{"compound": "ReSeTe", "space_group": "Pm, #6", "method": "optB88-vdW", "atomic volume [Å3/atom]": 24.4}
{"compound": "Rb2MoCl4Br2", "space_group": "I4/mmm, #139", "method": "MACE-MPA-0 (machine-learned potential)", "atomic volume [Å3/atom]": 32.2}
{"compound": "Sc2SiTe", "space_group": "R3m", "method": "PET-MAD-S 1.6 (machine-learned potential)", "atomic volume [Å3/atom]": 23.1}
{"compound": "GeSiC2", "space_group": "P-6m2", "system": "at 4.5 GPa", "method": "r²SCAN+D3(BJ)", "atomic volume [Å3/atom]": 13.4}